First-principles data

AlNb₃ (No. 71)
functional: MACE-MPA-0 (machine-learned potential)
polycrystalline shear modulus in the Voigt-Reuss-Hill approximation: 57.75 GPa
VRH-averaged elastic modulus E: 155.2 GPa
Poisson's ratio (Hill): 0.344
longitudinal wave speed cL in a polycrystal: 5.808 km/s
shear sound speed (polycrystalline): 2.836 km/s
Debye temperature from elastic constants: 364.1 K
experiment: AlNb3 (Pm-3n): Debye temperature 290 K; AlNb3 (phase not stated): longitudinal speed of sound 5.64 km/s (polycrystal, 4.2 K)